First-principles data

Q: What does DFT-PBEsol give for trigonal NbZrC [No. 164] (5 GPa)?
A: The volume is 15 Å³/atom.

Q: What does rSCAN give for YSc3In2N6 [Amm2]?
A: The volume is 12 Å³/atom.

Q: What does DFT-PBEsol give for Ni3AuIn2 [P6/mmm] (-1.6% biaxial strain in the (0001) plane)?
A: The volume is 16 Å³/atom.

Task: estimate the PET-OMat-S (machine-learned potential) result for cubic Ir2FeCd [No. 225].
Answer: volume 15 Å³/atom

Q: What does DFT-r2SCAN give for orthorhombic Al3Ga3N5P [No. 25] (ε_[010] = -1.5%, uniaxial)?
A: The volume is 12 Å³/atom.

Q: What does DFT-r2SCAN give for HgZn3Se3Te [Imm2]?
A: The volume is 26 Å³/atom.

Task: estimate the DFT-HSE06 result for Co2Pt2Ni3Al7 [P4/mmm] (-1% biaxial strain in the (001) plane).
Answer: volume 12 Å³/atom

Task: estimate the DFT-PBEsol result for rhombohedral Zr8SiC3 [No. 166].
Answer: volume 18 Å³/atom

Q: What does PET-OMat-S (machine-learned potential) give for rhombohedral VHfRu2N4 [No. 160]?
A: The volume is 10 Å³/atom.

Task: estimate the rigid-ion Morse (force field) result for SrCaZr2O6 [P4/mmm].
Answer: volume 14 Å³/atom

Task: estimate the DFT-PBEsol result for tetragonal ZnMgS2 [No. 115] (+0.75% equibiaxial strain in (001)).
Answer: volume 21 Å³/atom

Task: estimate the rev-vdW-DF2 result for monoclinic B2Br3I3 [No. 6] (6 GPa).
Answer: volume 25 Å³/atom